| formula | symmetry | functional | result |
|---|---|---|---|
| barium iron tin fluoride BaFeSn2F8 | P-1 | r2SCAN+U | elastic stiffness C44 21.6 GPa; elastic stiffness C55 20.0 GPa; elastic stiffness C66 41.8 GPa; elastic stiffness C14 -1.0 GPa; elastic stiffness C15 -10.4 GPa; elastic stiffness C16 3.4 GPa |
| hafnium gold silicide Hf4AuSi4 | C2/m | r2SCAN | elastic stiffness C44 114 GPa; elastic stiffness C55 87.9 GPa; elastic stiffness C66 95.1 GPa; elastic stiffness C15 5.0 GPa; elastic stiffness C25 -0.8 GPa; elastic stiffness C35 5.0 GPa |
| Ca2Pd2Zn3 intermetallic | C2/m | r2SCAN | elastic stiffness C11 67.9 GPa; elastic stiffness C12 44.2 GPa; elastic stiffness C13 35.6 GPa; elastic stiffness C22 117 GPa; elastic stiffness C23 78.3 GPa; elastic stiffness C33 93.2 GPa |
| lanthanum gallium selenide LaGaSe2 | Pmc21 | r2SCAN+rVV10 | elastic stiffness C44 37.3 GPa; elastic stiffness C55 52.1 GPa; elastic stiffness C66 44.8 GPa |
| Ag2STe3Y2 | Cm | r2SCAN+rVV10 | elastic stiffness C11 104 GPa; elastic stiffness C12 20.8 GPa; elastic stiffness C13 37.9 GPa; elastic stiffness C22 95.6 GPa; elastic stiffness C23 45.2 GPa; elastic stiffness C33 72.7 GPa |
| CaPtAl6 | P4/mmm | r2SCAN | elastic stiffness C11 145 GPa; elastic stiffness C12 35.5 GPa; elastic stiffness C13 69.5 GPa; elastic stiffness C33 132 GPa; elastic stiffness C44 49.7 GPa; elastic stiffness C66 37.4 GPa |
| niobium platinum boride NbPtB | Cmcm | r2SCAN | elastic stiffness C11 362 GPa; elastic stiffness C12 205 GPa; elastic stiffness C13 249 GPa; elastic stiffness C22 424 GPa; elastic stiffness C23 197 GPa; elastic stiffness C33 369 GPa |
| copper indium aluminum sulfide Cu2InAlS4 | I-4 | r2SCAN | elastic stiffness C16 -0.7 GPa |
| CaSnS3 | R-3 | r2SCAN | elastic stiffness C11 107 GPa; elastic stiffness C12 55.4 GPa; elastic stiffness C13 40.6 GPa; elastic stiffness C33 88.1 GPa; elastic stiffness C44 27.3 GPa; elastic stiffness C14 -1.0 GPa |
| CuUO4 | P21/c | r2SCAN | elastic stiffness C46 -28.0 GPa |
| erbium silicide ErSi | Cmcm | r2SCAN | elastic stiffness C44 51.0 GPa; elastic stiffness C55 112 GPa; elastic stiffness C66 64.7 GPa |
| yttrium cobalt iridium silicide Y2CoIr4Si3 | P-4m2 | r2SCAN | elastic stiffness C11 275 GPa; elastic stiffness C12 151 GPa; elastic stiffness C13 147 GPa; elastic stiffness C33 279 GPa; elastic stiffness C44 70.2 GPa; elastic stiffness C66 92.2 GPa |
| LaO8Sb2Y | I-4 | r2SCAN | elastic stiffness C16 35.2 GPa |
| manganese iron vanadium oxide Mn3Fe4V6O24 | P-1 | r2SCAN+U | elastic stiffness C24 -2.8 GPa; elastic stiffness C25 -6.1 GPa; elastic stiffness C26 0.0 GPa; elastic stiffness C34 -2.1 GPa; elastic stiffness C35 -5.6 GPa; elastic stiffness C36 -1.7 GPa |
| B2Ca2MnO6 | C2/m | r2SCAN+U | elastic stiffness C46 20.8 GPa |
| barium iridium silicide BaIrSi | P4/nmm | r2SCAN+rVV10 | elastic stiffness C11 141 GPa; elastic stiffness C12 41.3 GPa; elastic stiffness C13 14.0 GPa; elastic stiffness C33 28.4 GPa; elastic stiffness C44 9.0 GPa; elastic stiffness C66 74.3 GPa |
| BCa2Ru2Si2 | C2/m | r2SCAN | elastic stiffness C44 51.0 GPa; elastic stiffness C55 63.6 GPa; elastic stiffness C66 70.1 GPa; elastic stiffness C15 -21.4 GPa; elastic stiffness C25 8.7 GPa; elastic stiffness C35 22.6 GPa |
| manganese tin fluoride MnSnF4 | C2/c | r2SCAN+U | elastic stiffness C46 2.5 GPa |
| C9H7ClN2S2 | P21 | r2SCAN+rVV10 | elastic stiffness C11 17.6 GPa; elastic stiffness C12 9.8 GPa; elastic stiffness C13 3.2 GPa; elastic stiffness C22 20.7 GPa; elastic stiffness C23 4.9 GPa; elastic stiffness C33 22.0 GPa |
| H4Na2O4Zn | P21/c | r2SCAN | elastic stiffness C11 63.6 GPa; elastic stiffness C12 19.3 GPa; elastic stiffness C13 19.0 GPa; elastic stiffness C22 52.5 GPa; elastic stiffness C23 29.7 GPa; elastic stiffness C33 61.0 GPa |
| Na2MgGeO4 | Pc | r2SCAN | elastic stiffness C11 108 GPa; elastic stiffness C12 37.7 GPa; elastic stiffness C13 59.7 GPa; elastic stiffness C22 114 GPa; elastic stiffness C23 72.7 GPa; elastic stiffness C33 120 GPa |
| lanthanum copper tungsten oxide LaCuW2O8 | P-1 | r2SCAN | elastic stiffness C11 232 GPa; elastic stiffness C12 88.9 GPa; elastic stiffness C13 79.2 GPa; elastic stiffness C22 156 GPa; elastic stiffness C23 48.2 GPa; elastic stiffness C33 116 GPa |
| silver copper platinum oxide Ag2CuPt2O6 | C2/m | r2SCAN | elastic stiffness C46 -8.3 GPa |
| TiPdAu4 intermetallic | C2/m | r2SCAN | elastic stiffness C44 38.8 GPa; elastic stiffness C55 43.9 GPa; elastic stiffness C66 53.3 GPa; elastic stiffness C15 19.6 GPa; elastic stiffness C25 -11.9 GPa; elastic stiffness C35 0.2 GPa |